Computed values

- (111) cubic Ba2ZnTeO6 surface (No. 225), half a layer of Zn termination above BaO3, from the bulk band edges: HSE IP 5.76 eV
- Sr3MoO6 (P21/c), (10-1) surface, ending in O over O, O and Sr, from the bulk band edges: r²SCAN IP 5.87 eV
- (01-12) rhombohedral Tl2Nb6VCl18 surface (No. 148), Tl termination above Cl, from the bulk band edges: HSE IP 4.70 eV
- (001) orthorhombic La2CuScTe5 surface (No. 36), half a layer of La termination above Te, from the bulk band edges: HSE IP 4.21 eV
- Ba2FeO3F (P4/nmm), (100) surface, ending in Ba2FeO3F over Ba2FeO3F, from the bulk band edges: r2SCAN+U IP 3.92 eV
- (11-20) rhombohedral Ba3SrIrO6 surface (No. 167), 2 Ba termination above 2 O, from the bulk band edges: HSE IP 2.74 eV
- (210) cubic In3GaSb4 surface (No. 215), half a layer of InGa termination above Sb, from the bulk band edges: r2SCAN+rVV10 IP 4.54 eV
- PuO2 (Fm-3m), (110) surface, ending in PuO2 over PuO2, from the bulk band edges: r²SCAN IP 4.46 eV
- (110) orthorhombic BaZn2Si2O7 surface (No. 63), 2 O termination above Si, from the bulk band edges: r²SCAN IP 7.11 eV
- (001) antiferroelectric PbZrO3 surface, Pb2O2 termination above 2 O, from the bulk band edges: r²SCAN IP 4.81 eV
- (100) orthorhombic CdSb2 surface (No. 33), CdSb termination above 2 Sb, from the bulk band edges: r2SCAN+rVV10 IP 4.62 eV
- NiMn(SeO4)2 (P-3m1), (10-11) surface, ending in half a plane of Ni over 2 O, from the bulk band edges: HSE IP 9.36 eV
- Sr6CaSn(BO3)6 (R-3), (31-42) surface, ending in Sr (out of Sr3B3O5) over O, half a plane of O, half a plane of O, Sr2B3O5 (out of Sr3B3O5) and O, from the bulk band edges: r²SCAN IP 5.64 eV
- triclinic K3GeO3(NH2) (No. 2), (011) surface, H termination above K, from the bulk band edges: HSE IP 4.57 eV
- Ag2ZnGeTe4 (I-4), (110) surface, ending in Te over AgZn, from the bulk band edges: HSE IP 6.02 eV
- (110) monoclinic Cu2HgSiTe3Se surface (No. 8), half a layer of Hg termination above Te, Cu and Se, from the bulk band edges: r2SCAN+rVV10 IP 4.45 eV
- (001) monoclinic Ag2Al2TeS3 surface (No. 5), S termination above Al, from the bulk band edges: r²SCAN IP 6.25 eV
- (10-14) calcite-type MnCO3 surface, O termination above MnCO, from the bulk band edges: HSE IP 7.10 eV
- (110) monoclinic BaPt(PO4)2 surface (No. 12), O termination above P, O and 2 O, from the bulk band edges: r²SCAN IP 8.63 eV
- (100) orthorhombic Ge2TeSe surface (No. 26), GeSe termination above GeTe, from the bulk band edges: r2SCAN+rVV10 IP 4.76 eV
- (101) tetragonal Ba2Mn2OSe2F2 surface (No. 139), half a layer of MnO termination above Ba, from the bulk band edges: HSE IP 3.50 eV
- (100) tetragonal KNaEuNbO5 surface (No. 129), 2 O termination above KNaEuNbO, from the bulk band edges: HSE IP 5.32 eV
- (210) cubic Sr6ZrO8 surface (No. 225), O termination above 2 Sr (out of Sr2ZrO2) and O, from the bulk band edges: r²SCAN IP 4.16 eV
- Ca3SnS4 (P4/mmm), (001) surface, ending in SnS over CaS, from the bulk band edges: HSE IP 4.34 eV